Relaxed structures from a DFT study of an As vacancy near the interface of Al2O3 on As-terminated GaAs(001)

They can include metastable forms and reference structures, such as a clean host or a free molecule. Learned potentials proposed many of the starting structures, and made any amorphous part.

A periodic cell (Al56As55Ga48H4O78, charge -2, net moment 1 μB), relaxed in r2SCAN:
241
Lattice="11.3358 0 0 0 11.3358 0 -0.0883 -0.3394 31.3893" pbc="T T T"
As 9.661 3.434 0.051
As 3.671 3.525 0.264
As 1.116 6.519 0.261
As 7.524 7.226 0.307
As 1.099 0.499 0.41
H 0.059 5.459 0.518
As 10.285 10.041 0.497
As 4.918 10.136 0.723
As 6.608 0.585 0.908
Ga 8.588 5.236 1.409
Ga 11.256 2.472 1.584
Ga 2.725 5.272 1.689
Ga 11.325 8.118 1.744
Ga 5.422 2.663 1.756
Ga 5.926 8.158 1.878
Ga 2.864 11.054 1.884
Ga 8.607 10.901 2.047
As 7.11 3.945 3.025
As 4.259 6.73 3.059
As 9.876 6.668 3.11
As 1.352 3.839 3.155
As 1.48 9.485 3.193
As 9.976 1.139 3.267
As 4.207 1.162 3.322
As 7.174 9.523 3.453
Ga 5.685 5.319 4.508
Ga 8.472 2.542 4.584
Ga 11.309 5.289 4.563
Ga 2.873 8.076 4.607
Ga 0.049 10.952 4.606
Ga 2.756 2.535 4.694
Ga 8.588 8.031 4.718
Ga 5.663 11.021 4.698
As 4.273 3.939 6.016
As 9.896 3.915 6.041
As 1.433 6.673 6.016
As 4.239 9.544 6.045
As 1.407 1.035 6.077
As 7.11 1.106 6.054
As 7.067 6.673 6.058
As 9.989 9.532 6.058
Ga 8.539 10.98 7.449
Ga 5.673 2.515 7.461
Ga 11.308 2.458 7.461
Ga 2.865 5.314 7.479
Ga 8.5 5.3 7.498
Ga 0.045 8.099 7.469
Ga 5.67 8.141 7.463
Ga 2.834 10.957 7.494
As 4.272 1.067 8.871
As 9.917 1.053 8.914
As 1.431 3.865 8.856
As 7.085 3.896 8.916
As 4.27 6.74 8.913
As 9.931 6.721 8.896
As 1.426 9.52 8.903
As 7.104 9.564 8.857
Ga 2.848 2.467 10.306
Ga 8.512 2.498 10.345
Ga 0.012 5.255 10.296
Ga 8.49 8.149 10.316
Ga -0.018 10.911 10.319
Ga 5.71 11.002 10.291
Ga 5.727 5.359 10.35
Ga 2.829 8.126 10.355
As 1.433 0.992 11.68
As 4.278 3.924 11.7
As 1.38 6.686 11.73
As 4.295 9.58 11.7
As 7.109 1.07 11.762
As 9.895 3.935 11.766
As 7.215 6.688 11.815
As 9.908 9.499 11.773
Ga -0.029 2.407 13.025
Ga 5.753 2.603 13.142
Ga 2.804 5.271 13.128
Ga 5.708 8.125 13.069
Ga 2.851 10.947 13.148
Ga 8.539 10.972 13.178
Ga 11.028 7.758 13.259
Ga 8.944 5.609 13.489
As 1.326 9.405 14.349
As 4.243 1.226 14.47
As 1.343 3.786 14.453
As 4.263 6.787 14.494
As 9.929 1.075 14.583
As 6.995 9.598 14.599
As 7.139 3.982 14.651
Ga 11.018 5.228 15.648
Ga 0.12 10.936 15.817
Ga 5.58 -0.172 15.916
Ga 2.73 8.131 15.89
Ga 2.779 2.51 16.01
Ga 5.443 5.233 15.966
Ga 8.515 2.486 16.08
Ga 8.21 8.543 16.413
As 1.814 6.028 16.958
As 10.371 9.176 17.1
As 3.659 10.158 17.149
As 1.823 0.576 17.381
As 10.12 3.7 17.423
As 7.074 0.969 17.535
As 3.695 4.343 17.462
As 6.962 6.7 17.518
H 6.051 2.068 17.824
H 1.353 6.316 18.388
Al 8.69 5.253 18.569
Al 10.075 9.79 19.371
Al 4.235 10.269 19.484
O 9.694 6.147 19.709
Al 6.376 7.407 19.743
O 5.061 8.747 20.041
O 8.466 10.163 20.013
O 5.303 0.3 20.07
O 8.161 4.353 20.136
O 10.915 8.309 20.088
Al 7.294 0.124 20.203
O 2.234 7.517 20.242
O 2.586 10.328 20.199
O 2.708 2.008 20.254
Al 1.466 0.585 20.365
O 5.457 3.255 20.412
Al 1.203 9.092 20.414
O 0.068 10.653 20.36
O 8.242 1.614 20.543
O 5.115 6.27 20.476
Al 4.425 1.796 20.555
O 0.237 1.975 20.579
O 0.322 4.646 20.617
Al 3.931 7.568 20.722
Al 7.225 3.076 20.795
O 2.808 4.703 20.805
Al 1.51 5.938 20.752
O 7.723 7.781 20.813
Al 1.507 3.283 20.928
Al 9.854 4.772 20.914
Al 9.576 7.432 20.96
Al 4.561 4.701 21.117
Al 9.969 1.668 21.264
Al 7.845 9.231 21.904
O 9.674 3.275 22.055
O 7.219 10.916 22.066
O 9.705 6.053 22.188
O 9.572 8.921 22.187
O 1.071 9.096 22.194
O 1.74 0.639 22.265
O 4.375 1.702 22.329
Al 10.916 10.13 22.391
O 10.138 0.411 22.476
O 1.295 6.383 22.493
O 3.745 7.725 22.458
O 6.99 2.915 22.576
O 4.821 4.531 22.837
O 1.447 3.451 22.883
Al 3.368 0.399 23
Al 2.047 7.916 23.028
O 4.128 10.26 22.962
O 6.652 8.542 23.189
Al 4.907 8.821 23.287
Al 5.425 2.615 23.425
Al 8.55 3.068 23.405
Al 1.311 1.804 23.569
Al 7.498 0.229 23.712
Al 1.285 5.072 23.691
Al 9.518 5.938 23.915
O 8.618 1.549 24.21
O 11.177 10.336 24.199
O 5.999 0.939 24.334
O 8.473 4.51 24.365
O 2.717 1.134 24.485
O 8.732 7.4 24.461
O 8.626 10.418 24.547
Al 10.022 0.412 24.55
O -0.063 1.798 24.62
Al 4.578 5.062 24.575
O 2.738 5.617 24.576
O 11.084 5.382 24.653
O 2.027 8.476 24.687
Al 6.708 7.674 24.834
O 4.936 3.326 24.932
O 6.268 5.938 25.009
O 4.896 8.244 24.953
Al 9.094 8.897 25.346
Al 0.751 9.522 25.412
Al 7.485 4.899 25.834
Al 3.452 9.021 25.824
O 4.238 10.607 25.945
Al 5.601 0.378 25.977
Al 2.842 0.563 26.185
O 7.541 8.528 26.26
O 10.702 8.758 26.306
Al -0.049 1.981 26.413
Al 2.718 6.042 26.379
O 1.904 10.353 26.384
O 10.277 0.499 26.508
O 4.139 5.05 26.464
Al 10.811 5.129 26.501
O 8.972 5.633 26.603
Al 4.718 3.396 26.714
O 4.455 1.533 26.812
O 1.69 1.897 26.79
O 6.979 0.075 26.907
O 10.583 3.472 26.947
O 6.548 3.83 26.94
O 1.129 5.616 26.962
O 3.15 7.69 26.972
Al 7.679 8.387 27.985
Al 11.088 8.689 28.145
Al 10.306 0.289 28.293
O 3.74 3.162 28.402
Al 8.819 5.663 28.389
Al 1.725 2.367 28.543
O 7.391 6.722 28.476
Al 6.928 0.139 28.627
O 10.54 5.521 28.645
O 9.364 8.598 28.615
Al 4.438 1.405 28.729
O 11.185 1.766 28.684
Al 6.809 3.571 28.718
O 1.028 7.625 28.69
O 0.199 10.343 28.681
Al 2.958 7.712 28.772
O 8.477 4.023 28.868
Al 1.037 5.743 28.926
O 5.132 -0.226 28.979
O 2.666 0.883 28.979
O 6.229 1.935 28.965
O 8.763 -0.025 29.102
Al 10.526 3.527 29.082
O 1.048 3.89 29.13
O 2.903 5.894 29.059
O 7.028 9.511 29.194
O 4.832 7.769 29.286
O 5.65 4.845 29.352
O 2.963 9.434 29.37
Al 3.899 4.488 29.631
Al 1.776 10.761 29.577
Al 6.086 6.544 29.749
Al 4.805 9.538 29.719
Al 8.711 9.686 30.007
H 6.9 0.426 30.841

A periodic cell (Al56As55Ga48H4O78, charge -2, net moment 1 μB), relaxed in r2SCAN:
241
Lattice="11.3358 0 0 0 11.3358 0 -0.0883 -0.3394 31.3893" pbc="T T T"
As 9.675 3.459 0.06
As 3.68 3.542 0.272
As 1.13 6.541 0.258
As 7.535 7.248 0.3
As 1.123 0.523 0.413
H 0.076 5.483 0.536
As 10.299 10.073 0.485
As 4.934 10.159 0.724
As 6.625 0.609 0.9
Ga 8.609 5.269 1.413
Ga 11.279 2.499 1.585
Ga 2.748 5.303 1.688
Ga 0.009 8.157 1.733
Ga 5.444 2.69 1.752
Ga 5.95 8.19 1.88
Ga 2.889 11.085 1.889
Ga 8.629 10.933 2.038
As 7.132 3.974 3.021
As 9.907 6.71 3.111
As 4.283 6.762 3.057
As 1.376 3.873 3.155
As 1.501 9.515 3.191
As 4.234 1.195 3.324
As 9.997 1.169 3.265
As 7.201 9.559 3.451
Ga 5.716 5.355 4.504
Ga 8.497 2.577 4.581
Ga 0.006 5.332 4.562
Ga 2.898 8.112 4.604
Ga 0.073 10.988 4.603
Ga 2.786 2.574 4.693
Ga 8.621 8.076 4.718
Ga 5.693 11.058 4.699
As 4.312 3.975 6.014
As 9.919 3.964 6.03
As 1.473 6.708 6.025
As 7.102 6.713 6.049
As 4.266 9.581 6.038
As 1.431 1.075 6.07
As 7.137 1.147 6.059
As 10.013 9.583 6.069
Ga 0 2.516 7.441
Ga 5.709 8.185 7.448
Ga 5.706 2.557 7.473
Ga 8.528 5.343 7.499
Ga 2.927 5.358 7.485
Ga 0.074 8.138 7.464
Ga 2.865 11.002 7.481
Ga 8.565 11.036 7.469
As 1.481 3.899 8.832
As 4.3 1.104 8.873
As 9.935 1.153 8.915
As 7.111 3.952 8.932
As 4.358 6.772 8.923
As 9.956 6.765 8.893
As 1.464 9.562 8.884
As 7.123 9.607 8.859
Ga 2.884 2.513 10.305
Ga 0.07 5.296 10.253
Ga 2.909 8.177 10.309
Ga 8.481 8.167 10.318
Ga 0.013 10.992 10.254
Ga 5.738 11.05 10.301
Ga 8.526 2.586 10.392
Ga 5.809 5.411 10.428
As 1.46 1.02 11.654
As 4.298 3.96 11.723
As 1.459 6.74 11.651
As 4.336 9.604 11.707
As 9.894 9.629 11.665
As 7.108 1.133 11.786
As 9.981 4.028 11.79
As 7.344 6.7 11.928
Ga -0.018 2.402 13.003
Ga 11.056 7.908 12.986
Ga 2.798 5.309 13.125
Ga 5.74 8.12 13.074
Ga 2.835 10.942 13.122
Ga 5.738 2.631 13.212
Ga 8.531 11.011 13.177
Ga 9.569 5.878 13.56
As 1.266 9.428 14.312
As 1.344 3.761 14.434
As 4.208 1.212 14.484
As 4.251 6.806 14.498
As 9.898 1.116 14.585
As 6.993 9.608 14.603
As 7.096 4.027 14.703
Ga 10.835 4.939 15.648
Ga 2.662 8.126 15.831
Ga 0.061 10.946 15.806
Ga 5.534 11.132 15.921
Ga 2.729 2.494 16.017
Ga 5.341 5.193 15.99
Ga 8.407 2.474 16.099
Ga 8.164 8.527 16.433
As 1.612 6.078 16.864
As 10.34 9.162 17.083
As 3.601 10.12 17.137
As 1.777 0.552 17.378
As 3.477 4.434 17.447
As 10.052 3.562 17.526
As 6.923 6.667 17.521
As 7.025 0.905 17.558
H 6.013 2.008 17.863
H 1.191 6.431 18.283
Al 8.653 5.22 18.578
Al 10.058 9.763 19.365
Al 4.206 10.239 19.474
O 9.671 6.118 19.702
Al 6.357 7.38 19.745
O 5.034 8.717 20.03
O 8.453 10.139 20.01
O 5.264 0.267 20.074
O 10.893 8.281 20.077
Al 7.274 0.097 20.191
O 8.119 4.347 20.157
O 2.208 7.474 20.229
O 2.56 10.296 20.193
O 2.687 1.978 20.253
Al 1.444 0.557 20.372
O 5.428 3.228 20.406
Al 1.18 9.06 20.409
O 0.047 10.626 20.359
O 8.218 1.593 20.538
O 5.095 6.242 20.479
Al 4.401 1.766 20.562
O 0.221 1.948 20.588
O 0.307 4.624 20.617
Al 3.907 7.538 20.713
Al 7.199 3.052 20.797
O 2.792 4.674 20.824
Al 1.496 5.906 20.776
O 7.705 7.759 20.813
Al 1.488 3.256 20.929
Al 9.834 4.747 20.912
Al 9.556 7.406 20.955
Al 4.545 4.676 21.127
Al 9.946 1.644 21.26
Al 7.83 9.21 21.901
O 9.654 3.252 22.05
O 7.201 10.894 22.06
O 9.694 6.032 22.185
O 9.557 8.897 22.182
O 1.05 9.067 22.189
O 1.724 0.612 22.27
O 4.356 1.683 22.335
O 3.724 7.707 22.45
Al 10.898 10.107 22.389
O 10.117 0.388 22.474
O 1.28 6.361 22.506
O 6.971 2.889 22.577
O 4.811 4.51 22.843
O 1.43 3.429 22.888
Al 3.353 0.377 23.007
Al 2.031 7.897 23.033
O 4.109 10.237 22.966
O 6.637 8.521 23.186
Al 4.892 8.797 23.281
Al 5.409 2.591 23.431
Al 8.532 3.049 23.402
Al 1.295 1.782 23.571
Al 7.483 0.209 23.706
Al 1.275 5.048 23.702
Al 9.508 5.92 23.913
O 8.602 1.53 24.208
O 11.161 10.316 24.197
O 5.985 0.918 24.333
O 8.461 4.492 24.361
O 2.702 1.116 24.489
O 8.723 7.383 24.459
O 8.611 10.399 24.544
Al 10.006 0.393 24.551
O 11.256 1.777 24.62
Al 4.57 5.045 24.578
O 2.73 5.598 24.581
O 11.072 5.364 24.656
O 2.014 8.46 24.689
Al 6.695 7.658 24.833
O 4.926 3.308 24.937
O 4.882 8.225 24.948
O 6.259 5.922 25.008
Al 9.083 8.88 25.344
Al 0.737 9.508 25.414
Al 7.477 4.885 25.832
Al 3.441 9.007 25.822
O 4.227 10.592 25.949
Al 5.59 0.362 25.978
Al 2.83 0.549 26.189
O 7.53 8.512 26.258
O 10.69 8.745 26.309
Al -0.063 1.966 26.413
Al 2.714 6.029 26.384
O 1.892 10.339 26.383
O 10.264 0.484 26.513
O 4.136 5.038 26.466
Al 10.802 5.118 26.505
O 8.962 5.619 26.6
Al 4.713 3.383 26.718
O 4.445 1.519 26.812
O 1.676 1.883 26.791
O 6.971 0.062 26.906
O 10.574 3.459 26.948
O 6.542 3.818 26.941
O 1.122 5.604 26.961
O 3.146 7.679 26.974
Al 7.672 8.379 27.985
Al 11.079 8.682 28.149
Al 10.296 0.277 28.3
O 3.739 3.153 28.402
Al 8.811 5.654 28.386
Al 1.71 2.354 28.543
O 7.385 6.713 28.476
Al 6.922 0.13 28.626
O 10.534 5.515 28.636
O 9.354 8.591 28.617
Al 4.431 1.396 28.727
O 11.173 1.756 28.691
Al 6.804 3.563 28.719
O 1.022 7.618 28.687
O 0.195 10.335 28.686
Al 2.952 7.706 28.774
O 8.472 4.013 28.87
Al 1.032 5.735 28.921
O 5.125 -0.233 28.978
O 2.659 0.876 28.975
O 6.224 1.927 28.962
O 8.751 -0.038 29.105
Al 10.518 3.52 29.082
O 1.041 3.882 29.128
O 2.898 5.884 29.05
O 7.013 9.5 29.193
O 4.824 7.759 29.295
O 5.649 4.84 29.354
O 2.96 9.427 29.377
Al 3.897 4.483 29.626
Al 1.772 10.754 29.581
Al 4.806 9.531 29.721
Al 6.084 6.538 29.755
Al 8.695 9.67 30.018
H 6.907 0.451 30.831

A periodic cell (Al56As55Ga48H4O78, charge -2, net moment 1 μB), relaxed in r2SCAN:
241
Lattice="11.3358 0 0 0 11.3358 0 -0.0883 -0.3394 31.3893" pbc="T T T"
As 9.654 3.443 0.042
As 3.667 3.535 0.255
As 1.111 6.528 0.254
As 7.52 7.237 0.301
As 1.094 0.509 0.404
H 0.053 5.467 0.505
As 10.278 10.049 0.491
As 4.91 10.144 0.716
As 6.599 0.593 0.904
Ga 8.58 5.244 1.4
Ga 11.246 2.479 1.575
Ga 2.716 5.279 1.682
Ga 11.316 8.125 1.736
Ga 5.413 2.671 1.75
Ga 5.918 8.165 1.868
Ga 2.855 11.061 1.878
Ga 8.598 10.907 2.04
As 7.101 3.953 3.018
As 4.25 6.737 3.049
As 1.342 3.845 3.145
As 9.866 6.674 3.102
As 1.47 9.492 3.186
As 9.966 1.146 3.257
As 4.197 1.169 3.314
As 7.163 9.529 3.444
Ga 5.674 5.325 4.499
Ga 8.461 2.548 4.575
Ga 11.298 5.295 4.553
Ga 2.862 8.081 4.598
Ga 0.036 10.959 4.596
Ga 2.744 2.54 4.684
Ga 8.575 8.037 4.708
Ga 5.651 11.025 4.689
As 7.099 1.111 6.044
As 4.26 3.945 6.005
As 9.885 3.92 6.031
As 1.421 6.678 6.006
As 7.053 6.68 6.048
As 4.226 9.549 6.035
As 9.972 9.541 6.045
As 1.395 1.04 6.068
Ga 5.659 2.518 7.447
Ga 8.521 10.984 7.442
Ga 11.295 2.462 7.453
Ga 2.851 5.316 7.469
Ga 8.487 5.305 7.486
Ga 0.03 8.109 7.451
Ga 5.654 8.145 7.455
Ga 2.821 10.962 7.484
As 1.42 3.866 8.848
As 4.26 1.072 8.86
As 9.905 1.053 8.903
As 7.071 3.899 8.899
As 4.251 6.744 8.904
As 9.916 6.733 8.876
As 1.41 9.525 8.889
As 7.083 9.57 8.853
Ga 2.837 2.465 10.3
Ga 8.495 2.499 10.325
Ga 0.003 5.274 10.272
Ga 5.708 5.357 10.332
Ga 2.802 8.126 10.344
Ga 8.477 8.155 10.303
Ga 11.303 10.91 10.312
Ga 5.685 11.005 10.289
As 1.419 0.992 11.676
As 7.098 1.072 11.748
As 4.264 3.926 11.693
As 9.878 3.958 11.725
As 1.357 6.693 11.731
As 4.252 9.584 11.693
As 7.185 6.695 11.791
As 9.9 9.491 11.765
Ga 11.293 2.445 12.979
Ga 5.682 8.137 13.044
Ga 5.743 2.6 13.13
Ga 2.793 5.281 13.12
Ga 2.806 10.928 13.168
Ga 8.539 10.977 13.16
Ga 10.959 7.712 13.269
Ga 8.901 5.606 13.446
As 1.335 3.794 14.44
As 1.279 9.335 14.38
As 9.95 1.105 14.523
As 4.242 1.207 14.456
As 4.26 6.788 14.491
As 7.143 3.973 14.636
As 6.986 9.583 14.552
Ga 11.035 5.218 15.683
Ga 0.163 10.97 15.769
Ga 5.456 5.228 15.948
Ga 2.743 8.118 15.915
Ga 5.605 11.155 15.904
Ga 2.787 2.507 15.981
Ga 8.515 2.462 16.07
Ga 8.185 8.508 16.372
As 1.845 5.997 16.978
As 9.711 10.095 17.148
As 3.662 10.168 17.137
As 1.826 0.589 17.366
As 10.119 3.674 17.423
As 3.722 4.315 17.446
As 7.046 0.995 17.547
As 6.969 6.682 17.517
H 5.965 2.078 17.756
H 1.381 6.25 18.415
Al 8.699 5.238 18.568
Al 10.037 9.846 19.434
Al 4.22 10.277 19.477
O 9.715 6.139 19.694
Al 6.377 7.41 19.737
O 10.896 8.337 19.985
O 5.056 8.754 20.028
O 5.281 0.305 20.081
O 8.167 4.36 20.141
O 8.404 10.147 20.111
Al 7.256 0.147 20.231
O 2.225 7.517 20.232
O 2.561 10.33 20.184
O 2.701 2.003 20.26
Al 1.459 0.586 20.4
O 5.459 3.262 20.417
Al 1.186 9.089 20.401
O 0.049 10.666 20.423
O 5.109 6.276 20.463
O 8.24 1.621 20.556
Al 4.419 1.809 20.559
O 0.235 1.976 20.598
O 0.329 4.643 20.62
Al 1.522 5.93 20.747
Al 3.926 7.575 20.709
Al 7.228 3.087 20.802
O 2.817 4.696 20.799
O 7.73 7.765 20.801
Al 1.508 3.282 20.935
Al 9.863 4.775 20.916
Al 9.578 7.437 20.929
Al 4.567 4.711 21.12
Al 9.963 1.677 21.281
Al 7.857 9.267 21.854
O 9.675 3.287 22.064
O 7.189 10.945 22.096
O 9.721 6.069 22.175
O 9.59 8.927 22.152
O 1.054 9.073 22.179
O 1.745 0.639 22.283
O 4.374 1.721 22.334
O 3.748 7.737 22.445
Al 10.924 10.145 22.391
O 10.126 0.423 22.497
O 1.309 6.379 22.485
O 6.992 2.931 22.584
O 4.826 4.553 22.839
O 1.456 3.456 22.887
Al 3.38 0.413 23.014
Al 2.052 7.917 23.022
O 4.126 10.268 22.952
O 6.662 8.552 23.162
Al 4.919 8.833 23.266
Al 5.427 2.626 23.432
Al 8.55 3.081 23.415
Al 1.319 1.813 23.581
Al 7.495 0.244 23.731
Al 1.292 5.078 23.691
Al 9.526 5.955 23.901
O 8.615 1.566 24.227
O 11.184 10.345 24.196
O 5.994 0.959 24.346
O 8.479 4.531 24.362
O 8.742 7.416 24.448
Al 10.024 0.424 24.548
O 2.726 1.148 24.495
O -0.06 1.809 24.623
Al 4.583 5.082 24.575
O 11.089 5.395 24.646
O 2.741 5.632 24.577
O 8.633 10.431 24.551
O 2.035 8.491 24.676
Al 6.72 7.689 24.81
O 4.929 3.343 24.933
O 4.905 8.26 24.934
O 6.274 5.955 25.003
Al 9.101 8.909 25.342
Al 0.757 9.532 25.409
Al 7.49 4.92 25.831
Al 3.463 9.03 25.81
O 4.24 10.618 25.948
Al 5.598 0.391 25.984
Al 2.842 0.574 26.193
O 7.545 8.538 26.248
O 10.708 8.767 26.301
Al -0.051 1.993 26.417
Al 2.72 6.054 26.379
O 1.903 10.367 26.383
O 10.277 0.51 26.508
O 4.145 5.069 26.465
Al 10.812 5.144 26.493
O 8.977 5.653 26.6
Al 4.719 3.412 26.714
O 4.455 1.546 26.816
O 1.69 1.911 26.791
O 6.98 0.085 26.907
O 10.582 3.488 26.943
O 6.551 3.846 26.934
O 1.129 5.629 26.959
O 3.154 7.704 26.964
Al 7.678 8.402 27.974
Al 11.089 8.702 28.139
Al 10.305 0.302 28.292
O 3.741 3.178 28.399
Al 8.822 5.682 28.386
Al 1.722 2.38 28.543
O 7.39 6.737 28.469
Al 6.929 0.155 28.627
O 10.541 5.537 28.646
O 9.363 8.611 28.605
Al 4.438 1.422 28.731
O 11.183 1.78 28.68
Al 6.811 3.588 28.713
O 1.03 7.64 28.684
O 0.198 10.356 28.679
Al 2.959 7.728 28.764
O 8.478 4.041 28.863
Al 1.037 5.757 28.923
O 5.133 -0.209 28.979
O 2.665 0.897 28.976
O 6.232 1.952 28.962
O 8.762 -0.013 29.102
Al 10.523 3.544 29.077
O 1.046 3.904 29.127
O 2.904 5.909 29.052
O 7.027 9.523 29.188
O 5.651 4.86 29.346
O 4.831 7.784 29.277
O 2.964 9.449 29.363
Al 3.9 4.504 29.626
Al 1.775 10.774 29.572
Al 6.086 6.559 29.74
Al 4.804 9.552 29.712
Al 8.709 9.695 29.999
H 6.891 0.436 30.837

A periodic cell (Al56As55Ga48H4O78, charge -2, net moment 1 μB), relaxed in r2SCAN:
241
Lattice="11.3358 0 0 0 11.3358 0 -0.0883 -0.3394 31.3893" pbc="T T T"
As 9.613 3.393 0.193
As 3.669 3.544 0.266
As 1.143 6.538 0.301
As 7.506 7.208 0.343
As 1.084 0.482 0.426
H 0.081 5.475 0.525
As 10.248 10.022 0.51
As 4.904 10.117 0.716
As 6.586 0.572 0.927
Ga 8.547 5.237 1.478
Ga 11.26 2.428 1.658
Ga 2.721 5.259 1.718
Ga 5.397 2.653 1.763
Ga 11.306 8.1 1.769
Ga 5.899 8.134 1.889
Ga 2.85 11.029 1.89
Ga 8.578 10.877 2.064
As 7.082 3.911 3.068
As 4.244 6.705 3.097
As 1.351 3.815 3.191
As 9.859 6.651 3.151
As 1.459 9.463 3.215
As 4.191 1.133 3.333
As 9.954 1.092 3.31
As 7.145 9.494 3.471
Ga 5.659 5.28 4.54
Ga 8.447 2.502 4.613
Ga 11.287 5.252 4.591
Ga 2.841 8.042 4.629
Ga 0.026 10.908 4.637
Ga 2.741 2.489 4.716
Ga 8.552 8.002 4.742
Ga 5.635 10.985 4.714
As 4.257 3.884 6.044
As 1.407 6.633 6.048
As 1.391 0.987 6.101
As 7.084 1.062 6.08
As 9.878 3.867 6.071
As 7.041 6.632 6.087
As 4.21 9.505 6.067
As 9.96 9.49 6.087
Ga 11.29 2.401 7.48
Ga 5.646 2.453 7.493
Ga 2.84 5.253 7.489
Ga 8.474 5.25 7.518
Ga 0.009 8.055 7.496
Ga 5.63 8.09 7.48
Ga 2.81 10.909 7.522
Ga 8.507 10.933 7.468
As 4.247 1.004 8.915
As 9.903 0.989 8.934
As 1.427 3.79 8.873
As 7.064 3.836 8.937
As 4.232 6.674 8.93
As 9.902 6.665 8.921
As 1.4 9.469 8.931
As 7.06 9.519 8.867
Ga 0.016 5.194 10.282
Ga 8.435 8.1 10.307
Ga 5.67 10.923 10.334
Ga 2.829 2.399 10.357
Ga 8.491 2.426 10.351
Ga 5.671 5.269 10.358
Ga 2.785 8.048 10.37
Ga 11.303 10.862 10.354
As 1.399 0.942 11.744
As 9.909 3.875 11.741
As 4.254 9.456 11.723
As 7.095 1.003 11.763
As 4.244 3.868 11.76
As 1.352 6.597 11.764
As 7.108 6.664 11.795
As 9.861 9.429 11.767
Ga 11.291 2.396 13.098
Ga 5.779 2.55 13.163
Ga 2.807 5.249 13.221
Ga 10.9 7.631 13.176
Ga 5.595 8.005 13.183
Ga 2.788 10.789 13.154
Ga 8.505 10.897 13.184
Ga 8.872 5.603 13.255
As 4.264 1.063 14.411
As 1.241 9.214 14.409
As 1.457 3.667 14.545
As 9.934 0.997 14.552
As 7.233 3.989 14.629
As 6.964 9.504 14.569
As 4.219 6.633 14.699
Ga 0.126 10.883 15.792
Ga 5.592 11.069 15.92
Ga 8.51 2.371 16.022
Ga 2.616 7.969 16.05
Ga 2.978 2.331 16.061
Ga 5.463 4.982 16.105
Ga 0.327 4.676 16.394
Ga 8.093 8.519 16.437
As 10.138 9.365 17.107
As 3.65 10.065 17.147
As 1.826 0.482 17.343
As 7.105 0.892 17.499
As 6.935 6.644 17.522
As 9.993 3.498 17.58
As 4.094 3.745 17.613
H 6.058 1.99 17.731
As 1.433 6.4 17.665
H 0.206 7.296 17.725
Al 8.687 5.275 18.589
Al 10.087 9.848 19.4
Al 4.269 10.317 19.476
O 9.747 6.175 19.654
Al 6.404 7.439 19.736
O 5.337 0.361 20.023
O 5.127 8.809 20.04
O 10.95 8.364 20.056
O 8.482 10.206 20.062
Al 7.297 0.169 20.217
O 2.709 2.044 20.222
O 8.188 4.414 20.159
O 2.319 7.658 20.224
O 2.626 10.413 20.19
O 0.1 10.7 20.341
Al 1.497 0.63 20.387
Al 4.452 1.896 20.436
Al 1.549 5.99 20.426
Al 1.252 9.158 20.396
O 8.247 1.662 20.545
O 5.519 3.336 20.454
O 5.144 6.325 20.471
O 0.258 2.001 20.594
O 0.346 4.661 20.566
O 2.843 4.741 20.71
Al 3.987 7.64 20.732
Al 7.26 3.138 20.831
O 7.766 7.811 20.775
Al 1.539 3.336 20.887
Al 9.905 4.798 20.888
Al 9.614 7.463 20.912
Al 4.575 4.76 21.104
Al 9.985 1.7 21.265
Al 7.877 9.274 21.868
O 9.698 3.31 22.055
O 9.718 6.094 22.13
O 7.217 10.952 22.065
O 1.795 0.658 22.25
O 9.6 8.932 22.161
O 1.103 9.147 22.172
O 4.417 1.764 22.253
O 1.355 6.415 22.317
O 10.137 0.409 22.45
Al 10.935 10.136 22.37
O 3.796 7.768 22.463
O 7.025 2.99 22.607
O 1.5 3.488 22.826
O 4.816 4.589 22.83
O 4.192 10.31 22.944
Al 3.443 0.455 22.954
Al 2.07 7.92 22.956
O 6.689 8.565 23.17
Al 4.949 8.864 23.282
Al 5.429 2.682 23.389
Al 8.588 3.118 23.422
Al 1.383 1.847 23.512
Al 1.331 5.143 23.535
Al 7.5 0.272 23.703
Al 9.54 6.005 23.844
O 8.646 1.579 24.192
O 11.155 10.309 24.177
O 6.002 0.986 24.315
O 8.533 4.574 24.371
Al 10.037 0.416 24.483
O 2.784 1.195 24.451
O -0.01 1.751 24.516
O 11.137 5.48 24.522
O 2.728 5.667 24.529
O 8.762 7.438 24.451
O 8.623 10.45 24.533
Al 4.588 5.11 24.565
O 2.046 8.479 24.634
Al 6.74 7.711 24.823
O 4.966 3.376 24.919
O 4.93 8.282 24.948
O 6.306 5.976 25.019
Al 9.124 8.94 25.332
Al 0.772 9.517 25.368
Al 7.541 4.956 25.843
Al 3.461 9.045 25.789
O 4.252 10.633 25.928
Al 5.605 0.416 25.951
Al 2.859 0.585 26.14
Al -0.023 2.002 26.277
Al 10.85 5.124 26.302
Al 2.679 6.077 26.33
O 7.579 8.547 26.261
O 10.728 8.788 26.298
O 1.92 10.37 26.327
O 4.11 5.087 26.433
O 10.305 0.541 26.478
O 9.063 5.67 26.636
Al 4.735 3.443 26.699
O 10.622 3.494 26.666
O 4.457 1.564 26.791
O 1.677 1.878 26.785
O 6.98 0.11 26.887
O 6.574 3.893 26.941
O 3.13 7.717 26.945
O 1.08 5.665 26.956
Al 7.72 8.391 27.985
Al 11.112 8.75 28.125
Al 10.309 0.378 28.262
O 3.796 3.204 28.38
Al 8.885 5.636 28.418
Al 1.641 2.366 28.53
O 7.456 6.725 28.503
Al 6.929 0.178 28.603
O 9.397 8.65 28.609
Al 4.435 1.444 28.704
O 11.129 1.872 28.732
Al 6.82 3.596 28.715
O 1.021 7.655 28.692
Al 2.958 7.734 28.747
O 0.209 10.417 28.666
O 8.495 4.005 28.909
O 10.545 5.47 28.903
Al 1.026 5.762 28.913
O 5.134 -0.196 28.974
O 2.654 0.935 28.996
O 6.239 1.957 28.954
O 8.77 0.031 29.08
O 2.895 5.922 29.051
O 1.087 3.908 29.185
O 7.054 9.533 29.183
O 4.852 7.791 29.261
Al 10.552 3.587 29.386
O 5.659 4.874 29.357
O 2.969 9.46 29.352
Al 3.901 4.514 29.613
Al 1.786 10.793 29.574
Al 6.111 6.564 29.74
Al 4.812 9.559 29.696
Al 8.739 9.749 29.966
H 6.893 0.407 30.863
